tetragonal MnRhAl₂ [I4/mmm, no. 139] by r²SCAN => modulus of rigidity 70 GPa, Young's modulus E 181 GPa
copper molybdate-III [P1̄, no. 2] by r²SCAN => modulus of rigidity 53 GPa, Young's modulus E 137 GPa
tetragonal magnesium orthotitanate [P4₁22, no. 91] by r²SCAN => modulus of rigidity 79 GPa, Young's modulus E 203 GPa
double perovskite Sm₂CoMnO₆ by r2SCAN+U => modulus of rigidity 81 GPa, Young's modulus E 212 GPa
Sc2OSe2 [P21/c] by r²SCAN => modulus of rigidity 40 GPa, Young's modulus E 106 GPa
olivine-type Mg₂SnS₄ by r2SCAN+rVV10 => modulus of rigidity 29 GPa, Young's modulus E 75 GPa
hexagonal Y₃Pd₂In₃ [P6̄2m, no. 189] by r²SCAN => modulus of rigidity 34 GPa, Young's modulus E 90 GPa
Y2ZrO5 [Pnma] by r2SCAN+rVV10 => modulus of rigidity 107 GPa, Young's modulus E 272 GPa